Simulation summary

Within DFT (r2SCAN), La<sub>5</sub>Cu<sub>2</sub>As in P2<sub>1</sub>/c, monoclinic (no spin) is found to have a formation energy of -0.46 eV per atom. Within DFT (r2SCAN), Mg<sub>2</sub>CrAu in P2<sub>1</sub>/m, monoclinic is found to have a formation energy of -0.33 eV per atom. Within r2SCANh, Mg<sub>2</sub>W<sub>3</sub>O<sub>8</sub> in P6<sub>3</sub>mc, hexagonal is found to have a formation energy of -2.41 eV per atom. RuNb<sub>2</sub>O<sub>6</sub> in P321, trigonal was studied in DFT (r2SCAN), where its formation energy equals -2.42 eV per atom. Within DFT (r2SCAN), Ca<sub>4</sub>HfAs<sub>4</sub> in Cc, monoclinic is found to have a formation energy of -1.28 eV per atom. Sr<sub>3</sub>Er<sub>2</sub>Ru<sub>12</sub>O<sub>36</sub> in Pm, monoclinic was studied in DFT (r2SCAN), where its formation energy equals -1.54 eV per atom. Within DFT (r2SCAN), TiNiSi-type MnCoSi is found to have a formation energy of -0.46 eV per atom. Within DFT (r2SCAN), Co2Pd11In3S2 in I4/mmm is found to have a formation energy of -0.38 eV per atom. Within r2SCAN+rVV10, NiC (nickel monocarbide) in P-3m1, trigonal is found to have a formation energy of 0.17 eV per atom. Cs<sub>2</sub>BeMoO<sub>4</sub> in F-43m, cubic was studied in DFT (r2SCAN), where its formation energy equals -1.95 eV per atom. Within r2SCAN+rVV10, V2P4S13 in P-1 is found to have a formation energy of -0.52 eV per atom. Ni2Pd7Te in P-3 was studied in DFT-PBEsol, where its formation energy equals -0.08 eV per atom. hexagonal Sc3In in P63/mmc was studied in DFT (r2SCAN), where its formation energy equals -0.38 eV per atom. Sc<sub>9</sub>Ti<sub>13</sub>N<sub>26</sub> in C2/m, monoclinic was studied in DFT (r2SCAN), where its formation energy equals -1.85 eV per atom. Within DFT (r2SCAN), Ti2MoN4 in Cmcm is found to have a formation energy of -1.15 eV per atom. Within r2SCAN+rVV10, Cu<sub>2</sub>Sn<sub>3</sub>SiN<sub>4</sub> in P3, trigonal is found to have a formation energy of -0.23 eV per atom.